Simulation summary

When tetragonal perovskite lead titanium oxide (-3% uniaxial strain parallel to [100]) is calculated with PET-OMAD-S (machine-learned potential), the strain energy Es is 4.288 meV per atom and the uniaxial tensile stress (negative in compression) is -3.146 GPa.
When MgSiO3 [C2/m] (-1% biaxial strain in the (001) plane) is calculated with LDA, the calculated direct band gap is 4.507 eV. As measured, unstrained MgSiO3 (enstatite, Pbca) has a band gap of 8.8 eV (300 K, normal-incidence specular reflectance).
We ran r²SCAN on Y3ScO6 [R-3] and found that its density ρ is 4.787 g/cm^3, its average nearest-neighbor distance ⟨dNN⟩ is 2.154 Å, its lattice parameter a is 9.451 Å, its unit-cell edge length c is 10.97 Å and its shortest interatomic distance involving Sc is 2.108 Å.
We ran GGA-PBE on GaCuPCl [No. 24] (-1% (001) biaxial strain) and found that its CBM effective mass is 0.18 m0.